{"compound": "IrO(OH)", "space_group": "#31", "method": "DFT-r2SCAN", "magnetization M [Bohr magnetons per atom]": 0.00}
{"compound": "Pb4Cu3TcO12", "space_group": "R3", "method": "DFT-r2SCAN", "site magnetic moment (max.) [Bohr magnetons]": 1.44, "saturation magnetization [T]": 0.00, "modulus of the electron spin polarization P(E_F) [%]": 67, "ferromagnetic stabilization energy relative to the lowest competing magnetic order [meV per magnetic atom]": -54}
{"compound": "Tl₂PbSnF₆", "space_group": "#146", "method": "r2SCAN+rVV10", "magnetization M [Bohr magnetons per atom]": 0.00}
{"compound": "Cu₂FeGeS₄", "space_group": "#121", "method": "DFT-r2SCAN", "crystallographic density D_x [g/cm3]": 4.33, "E_compound − E_competing phases [meV atom⁻¹]": -7, "atomization energy per atom [eV atom⁻¹]": 3.99, "experiment": "density = 4.26 g/cm³ (tetragonal, X-ray density)"}